Simulation summary

* Ba2Mg2Pd3Ag12 in R-3m, rhombohedral, (01-12) surface plane: DFT-r2SCAN surface energy 0.88 J/m2
* Sc7ThN8 in P4/mmm, tetragonal, (001) surface plane: DFT-r2SCAN surface energy 1.11 J/m2
* chalcopyrite LiInTe2, (100) surface plane: DFT-r2SCAN (remark: perhaps lowered by a distortion) surface energy 0.44 J/m2
* Ba2CaMoO6 in Fm-3m, (110) surface: DFT-r2SCAN surface energy 1.00 J/m2
* Ca7Nb2O12 in P2/c, (11-1) surface: DFT-r2SCAN surface energy 1.04 J/m2
* Be2InSi2N5 in C2, (011) surface: DFT-r2SCAN (remark: may be polar) surface energy 2.45 J/m2
* Ta5PtZn2 in P-4m2, tetragonal, (112) surface plane: DFT-r2SCAN surface energy 2.43 J/m2
* La3AsS3 in R3c, rhombohedral, (13-41) surface plane: DFT-r2SCAN (remark: may be polar) surface energy 0.89 J/m2
* Y5Ag2 in C2/c, (100) surface: DFT-r2SCAN surface energy 1.12 J/m2
* Mn5GaN2 in Cmmm, orthorhombic, (100) surface plane: DFT-r2SCAN surface energy 1.08 J/m2
* TaV2O6 in P42/mnm, (110) surface: DFT-r2SCAN surface energy 0.87 J/m2
* SrTaO3 in Pnma, orthorhombic, (011) surface plane: DFT-r2SCAN surface energy 1.38 J/m2
* Lu2TeSIBr in P21/m, (102) surface: DFT-r2SCAN surface energy 0.11 J/m2
* HfIrAs in P-62m, hexagonal, (30-32) surface plane: DFT-r2SCAN (remark: perhaps lowered by a distortion) surface energy 0.94 J/m2
* Zr3WOs3 in R-3, rhombohedral, (10-11) surface plane: DFT-r2SCAN surface energy 2.57 J/m2
* YAu3 in I4/mmm, tetragonal, (112) surface plane: DFT-r2SCAN surface energy 0.81 J/m2